First-principles data

We ran r²SCAN on hafnium substituting for indium (Hf_In) (site 2 of 2) in In₂GaSb₃ [P3m1, No. 156] (1 in every 8 substituted) and found that its substitution energy E_sub is 1.19 eV. When Fe substituting for Rh in B2 RhAl [Pm-3m] (1 in 16) is calculated with LDA (remark: doubtful: it includes the strain energy of another functional's geometry), the substitution energy E_sub is 1.02 eV. When thallium substituting for potassium (Tl_K) in cubic Rb₂KGaF₆ (1 in every 4 substituted) is calculated with LDA (remark: doubtful: it includes the strain energy of another functional's geometry), the substitution energy E_sub is 2.97 eV. We ran LDA on sulfur substituting for nitrogen (S_N) in gamma-germanium nitride [Fd3̄m, No. 227] (1 in every 16 substituted) (remark: doubtful: it includes the strain energy of another functional's geometry) and found that its substitution energy E_sub is 2.63 eV. When silicon substituting for aluminum (Si_Al) in Ti₄AlC₂As [P6̄m2, No. 187] (1 in every 4 substituted) is calculated with r²SCAN, the substitution energy E_sub is -0.28 eV. We ran GGA-PBEsol on zinc substituting for indium (Zn_In) in indium antimonide [P3m1, No. 156] (1 in every 18 substituted) (remark: doubtful) and found that its substitution energy E_sub is 0.34 eV. When chlorine substituting for sulfur (Cl_S) in ZrHfS₂Se₂ [P3̄m1, No. 164] (1 in every 8 substituted) is calculated with PBE+D3(BJ), the substitution energy E_sub is -0.23 eV. We ran PET-OMat-S (machine-learned potential) on tin substituting for aluminum (Sn_Al) (site 1 of 4) in Al₄PAs₃ [R3m, No. 160] (+3% biaxial strain in the (0001) plane (cubic {111}), 1 in 16 substituted) and found that its substitution energy E_sub is 1.22 eV. When gallium substituting for silicon (Ga_Si) (site 2 of 2) in HfZrSi₂O₈ [I4̄m2, No. 119] (1 in every 6 substituted) is calculated with LDA (remark: doubtful: it includes the strain energy of another functional's geometry), the substitution energy E_sub is 6.15 eV. We ran r²SCAN on titanium substituting for tantalum (Ti_Ta) in TaWMoP₃ [P3m1, No. 156] (1 in every 4 substituted) and found that its substitution energy E_sub is -0.67 eV. When Ni substituting for Rh in Zr2Rh [I4/mcm] (1 in 8) is calculated with r²SCAN, the substitution energy E_sub is 0.80 eV. We ran PET-OMat-S (machine-learned potential) on iron substituting for germanium (Fe_Ge) in zinc germanium nitride [P3m1, No. 156] (1 in every 9 substituted) and found that its substitution energy E_sub is 1.01 eV. When boron substituting for silicon (B_Si) (site 3 of 4) in silica [P1, No. 1] (1 in every 8 substituted) is calculated with revPBE (remark: doubtful: it includes the strain energy of another functional's geometry), the substitution energy E_sub is 3.09 eV. We ran PET-OMat-S (machine-learned potential) on Sn substituting for Sb in In4P2AsSb [P-42m] (1 in 4) and found that its substitution energy E_sub is 0.84 eV. When zirconium substituting for titanium (Zr_Ti) (6-fold site) in BST50 [P4mm, No. 99] (1 in every 6 substituted) is calculated with r2SCAN+rVV10 (remark: doubtful: it includes the strain energy of another functional's geometry), the substitution energy E_sub is -0.59 eV. When strontium substituting for barium (Sr_Ba) in Ba₂TiNbO₆ [P4/mmm, No. 123] (1 in every 6 substituted) is calculated with GGA-PBE, the substitution energy E_sub is -0.11 eV. We ran PBE+D3(BJ) on Ga substituting for Sn in TiSnS4 [P3m1] (1 in 4) and found that its substitution energy E_sub is 0.47 eV. We ran r²SCAN on Ag substituting for Zn (site 4 of 4) in Mg3Zn5O8 [Cm] (1 in 10) and found that its substitution energy E_sub is 4.23 eV. We ran PET-MAD-S 1.6 (machine-learned potential) on aluminum substituting for mercury (Al_Hg) in CdHgTe₂ [P3m1, No. 156] (1 in every 9 substituted) and found that its substitution energy E_sub is -0.85 eV. We ran PET-OMAD-S (machine-learned potential) on cadmium substituting for magnesium (Cd_Mg) in C14 MgZn₂ (1 in every 12 substituted) and found that its substitution energy E_sub is 0.34 eV. We ran r²SCAN on P substituting for Si (site 5 of 9) in Ge7Si9 [Pm] (1 in 18) (remark: doubtful: it includes the strain energy of another functional's geometry) and found that its substitution energy E_sub is 0.43 eV. When sodium substituting for hafnium (Na_Hf) in Ti₂HfCN₂ [P3m1, No. 156] (1 in every 4 substituted) is calculated with GGA-PBE, the substitution energy E_sub is 3.97 eV. We ran MACE-MPA-0 (machine-learned potential) on sulfur substituting for chlorine (S_Cl) in cesium hexachlororhenate [Fm3̄m, No. 225] (1 in every 24 substituted) and found that its substitution energy E_sub is 1.62 eV. When carbon substituting for nitrogen (C_N) (site 2 of 2) in beta-silicon nitride (1 in every 16 substituted) is calculated with LDA (remark: doubtful: it includes the strain energy of another functional's geometry), the substitution energy E_sub is 4.39 eV.